Calculations on AlInB6N4P4 [Pm] with revTPSS (remark: doubtful: it includes the strain energy of another functional's geometry) yield an energy of mixing from InB3N2P2 and AlB3N2P2 in the P21/m structure of 17.61 meV/atom.